Simulation summary

Q: What does WC give for CoPt3 in Pm-3m (+0.5% uniaxial strain along [001])?
A: The element-resolved orbital moment for the most magnetic element is 0.057 μB.

Task: estimate the LDA result for B2 CoFe in #221 (+1.5% biaxial strain in the (110) plane).
Answer: element-resolved orbital moment for the most magnetic element 0.053 μB, strain energy per atom 6.362 meV per atom and average in-plane normal stress (+ tensile, − compressive) 6.146 GPa

Task: estimate the LDA result for zinc-blende manganese monotelluride (+0.75% biaxial strain in the (111) plane).
Answer: element-resolved orbital moment for the most magnetic element 0.050 μB, strain energy per atom 0.675 meV per atom and average in-plane normal stress (+ tensile, − compressive) 0.444 GPa

Task: estimate the r2SCAN result for the barium cobalt silicide BaCo2Si in #194 (-2.4% biaxial strain in the (0001) plane) (remark: doubtful).
Answer: element-resolved orbital moment for the most magnetic element 0.050 μB, strain energy per atom 22.09 meV per atom and average in-plane normal stress (+ tensile, − compressive) -7.255 GPa

Q: What does vdW-DF2 give for the vanadium manganese silicide VMn2Si in #123 (+3% biaxial strain in the (001) plane, other dimensions held)?
A: The element-resolved orbital moment for the most magnetic element is 0.015 μB, the strain energy per atom is 29.44 meV per atom and the average in-plane normal stress (+ tensile, − compressive) is 12.51 GPa.

Q: What does LDA give for VMnAl2 intermetallic in #123 (-1.5% biaxial strain in the (001) plane)?
A: The element-resolved orbital moment for the most magnetic element is 0.033 μB, the strain energy per atom is 2.894 meV per atom and the average in-plane normal stress (+ tensile, − compressive) is -1.716 GPa.

Q: What does r2SCAN give for the manganese nickel silicide MnNiSi in #194 (remark: doubtful)?
A: The element-resolved orbital moment for the most magnetic element is 0.005 μB.

Task: estimate the PBEsol result for HfPd2Co intermetallic in #123.
Answer: element-resolved orbital moment for the most magnetic element 0.057 μB

Q: What does PBEsol give for the rhodium cobalt germanide Rh2CoGe in #139 (on the lattice of Rh2CoSn)?
A: The element-resolved orbital moment for the most magnetic element is 0.130 μB.

Task: estimate the PBEsol result for MnPtPd2 intermetallic in #123 (on the lattice of MnPtNi2).
Answer: element-resolved orbital moment for the most magnetic element 0.069 μB

Task: estimate the LDA result for quaternary Heusler CrFeCoGe (+1.6% biaxial strain in the (001) plane).
Answer: element-resolved orbital moment for the most magnetic element -0.006 μB, strain energy per atom 2.038 meV per atom and average in-plane normal stress (+ tensile, − compressive) 1.803 GPa

Task: estimate the r2SCAN result for Fe2CrCSn in #123 (-2% biaxial strain in the (001) plane) (remark: doubtful).
Answer: element-resolved orbital moment for the most magnetic element 0.007 μB, strain energy per atom 12.68 meV per atom and average in-plane normal stress (+ tensile, − compressive) -8.988 GPa

Task: estimate the rVV10 result for MnCoLi2 intermetallic in #123.
Answer: element-resolved orbital moment for the most magnetic element 0.022 μB

Task: estimate the r2SCAN result for Mn4GeC2As in #187 (remark: doubtful).
Answer: element-resolved orbital moment for the most magnetic element 0.008 μB

Task: estimate the PBEsol result for FeNiCu2 intermetallic in #119 (on the lattice of FePtCu2).
Answer: element-resolved orbital moment for the most magnetic element 0.087 μB

Task: estimate the vdW-DF2 result for Rh2CoBi intermetallic in #139.
Answer: element-resolved orbital moment for the most magnetic element 0.133 μB

Q: What does PBEsol give for ZrTa2Fe3 intermetallic in #123?
A: The element-resolved orbital moment for the most magnetic element is 0.022 μB, the Poisson's ratio (Voigt–Reuss–Hill average) is 0.357, the polycrystalline longitudinal elastic wave velocity vl is 4.971 km/s, the transverse elastic wave velocity in the polycrystal is 2.343 km/s and the ΘD (elastic) is 323.0 K.

Task: estimate the r2SCAN result for LaFe2Sn intermetallic in #194 (on the lattice of LaFe2Ge) (remark: doubtful).
Answer: element-resolved orbital moment for the most magnetic element 0.058 μB

Q: What does LDA give for CoPd intermetallic in #166 (at 3 GPa)?
A: The element-resolved orbital moment for the most magnetic element is 0.114 μB.

Q: What does r2SCAN give for VFeCoNi intermetallic in #47 (remark: doubtful)?
A: The element-resolved orbital moment for the most magnetic element is 0.048 μB, the Poisson's ratio (Voigt–Reuss–Hill average) is 0.248, the polycrystalline longitudinal elastic wave velocity vl is 6.330 km/s, the transverse elastic wave velocity in the polycrystal is 3.662 km/s and the ΘD (elastic) is 539.4 K.

Task: estimate the r2SCAN result for VZnGa intermetallic in #194 (at 1.5 GPa) (remark: doubtful).
Answer: element-resolved orbital moment for the most magnetic element -0.023 μB

Task: estimate the r2SCAN result for SrMnP in P4/nmm (at 1.5 GPa) (remark: doubtful).
Answer: element-resolved orbital moment for the most magnetic element 0.021 μB

Q: What does PBEsol give for Sc2FeCo intermetallic in #123?
A: The element-resolved orbital moment for the most magnetic element is 0.050 μB.

Q: What does PBEsol give for MgCoIrSn intermetallic in #216?
A: The element-resolved orbital moment for the most magnetic element is 0.006 μB.